Si-I, Mn substitutional ($\mathrm{Mn_{Si}}$), charge +1, spin 1, about Td symmetry, nucleus: Si with 3 Si at 2.35 Å and 1 Mn at 2.49 Å, 2.49 Å from the atom with the most spin, mean of 4 alike by HSE06 (remark: may be spin-contaminated) → net spin within the atom's Voronoi cell -0.263 electrons, site-projected net spin of s character (PAW sphere) -0.015 electrons, site-projected net spin of p character (PAW sphere) -0.122 electrons, d-orbital spin population in the atom's PAW sphere 0.001 electrons
monoclinic HfO$_2$, La-vacancy pair ($\mathrm{La_{Hf}}$–$\mathrm{V_{O}}$), charge +2, spin 1/2, on the O site with 3 Hf at a mean 2.08 Å, about C1 symmetry, nucleus: La with 8 O at 2.22 to 3.26 Å, part of the defect, 3.26 Å from the atom with the most spin by DD-PBE0 on HSE06 geometries → net spin within the atom's Voronoi cell -0.004 electrons
quartz (SiO$_2$) [P3$_2$21, trigonal], C-Mg pair ($\mathrm{C_{O}}$–$\mathrm{Mg_{Si}}$), charge -1, spin 1/2, about C1 symmetry, nucleus: Si with 4 O at 1.60 to 1.63 Å, 2.9 Å from the atom with the most spin by PBEsol on HSE06 geometries → net spin within the atom's Voronoi cell 0.013 electrons
3C-SiC [F-43m], vacancy of C next to interstitial H, 3C polytype, charge 0, spin 1/2, about C2v symmetry, nucleus: C with 4 Si at 1.88 to 1.89 Å, 4.7 Å from the atom with the most spin, mean of 2 alike by r²SCAN on HSE06 geometries → net spin within the atom's Voronoi cell 0.012 electrons
beta-Si$_3$N$_4$, Sb replacing Si ($\mathrm{Sb_{Si}}$), charge 0, spin 1/2, about Cs symmetry, nucleus: Si with 4 N at 1.71 to 1.74 Å, 5.89 Å from the atom with the most spin, mean of 2 alike by HSE06 (remark: this charge is never the stable one) → net spin within the atom's Voronoi cell 0.003 electrons, site-projected net spin of s character (PAW sphere) 0.001 electrons, site-projected net spin of p character (PAW sphere) 0.001 electrons